First-principles data

compound & space group & system & functional & remark & result \\
\hline
In$_{3}$Ga$_{6}$As$_{8}$Te & Cm & middle dopant–dopant configuration & r²SCAN+rVV10 & - & calculated largest E$_{g}$ near the Fermi energy 0.312 eV; calculated energy gap between occupied and unoccupied states 0.000 eV \\
ZrTi$_{5}$C$_{6}$ & C2/m & - & HISS & - & density of electronic states g(E) within roughly 0.4 eV on either side of the Fermi level 0.082 states/eV per atom \\
ordered Ba$_{3}$Si$_{0.5}$Ge$_{0.5}$O & I-42m & - & HSE06 & - & ρ 5.155 g cm⁻³; average nearest-neighbor distance ⟨d$_{NN}$⟩ 2.855 Å; unit-cell edge length a 7.567 Å; unit-cell edge length c 10.76 Å; mean Ge–neighbor distance (8 nearest neighbors) 3.613 Å; mean Si–neighbor distance (8 nearest neighbors) 3.605 Å \\
SrLa2 & P-3m1 & - & mBEEF & - & calculated band-gap energy 0.00 eV \\
CePd2Zn3 & P6/mmm & zinc-site nickel, sublattice concentration 1/18 & PBEsol & - & unit-cell edge length a 5.214 Å; unit-cell edge length c 4.309 Å; ⟨d$_{NN}$⟩ (dopant site, 8-fold coordination) 2.586 Å; relative change in mean atomic volume -0.663 % \\
MgY$_{3}$Sc$_{3}$Se$_{8}$ & R-3m & neutral Sc on the Se site (ScSe) (5-fold site), 30-site supercell, all Δμ = 0 relative to the elemental phases & PBEsol & - & energy of formation 3.23 eV \\
CaMnAsH & P4/nmm & - & r2SCAN & - & density of electronic states g(E) within roughly 0.2 eV on either side of the Fermi level 0.410 states/eV per atom; spin polarization P close to the Fermi level -30.06 %; maximum atom-resolved spin moment 4.065 μ_B \\
Ca$_{2}$CoTeO$_{6}$ & P2$_{1}$/c & neutral Ca on the Co site (CaCo), 40-atom supercell & PBEsol & - & total spin magnetic moment of the cell 9 μ_B; maximum atom-resolved spin moment 2.496 μ_B \\
SiC & - & P substituting for Si in a sheet, 6.25% P & LDA & - & total spin magnetic moment of the cell 1 μ_B; maximum atom-resolved spin moment 0.199 μ_B \\
LiFeSi2O6 & C2/c & - & PBE0-1/3 & not the ground state & calculated largest E$_{g}$ near the Fermi energy 6.024 eV; calculated energy gap between occupied and unoccupied states 6.024 eV; maximum atom-resolved spin moment 4.224 μ_B \\
BaAg$_{2}$GeSeS$_{3}$ & Cm & - & r2SCAN & - & ρ 5.098 g cm⁻³; average nearest-neighbor distance ⟨d$_{NN}$⟩ 2.455 Å; unit-cell edge length a 8.211 Å; cell parameter along the b axis 9.700 Å; unit-cell edge length c 6.371 Å; cell angle beta (conventional cell) 129.5 ° \\
Nb$_{2}$TiSiC$_{4}$ & P3m1 & substitutional Bi impurity at the Nb site (BiNb) (site 2 of 2), 1 of 8 replaced & HSE06 & - & density of electronic states g(E) within roughly 0.4 eV on either side of the Fermi level 0.335 states/eV per atom \\
Ba$_{2}$SrHf$_{2}$O$_{7}$ & I4/mmm & neutral missing Ba atom (VBa), 24-atom supercell & r2SCAN & - & calculated largest E$_{g}$ near the Fermi energy 4.259 eV; calculated energy gap between occupied and unoccupied states 0.000 eV \\
Pd2Au8Al & P-1 & neutral Au vacancy (site 4 of 4), 33-atom cell & r2SCAN & - & density of electronic states g(E) within roughly 0.4 eV on either side of the Fermi level 0.343 states/eV per atom \\
Ta2WCN2 & P1 & neutral Ta vacancy (6-fold site), 36-atom cell, from the pure elements & LDA & doubtful: it includes the strain energy of another functional's geometry & energy of formation 5.23 eV \\
LaMnSiN & P4/nmm & Fe substituting for Mn, 1 in 8 & PBEsol+DMFT & - & largest local d moment surviving at long times in the paramagnet 2.056 μ_B; maximum equal-time d-shell moment 2.671 μ_B \\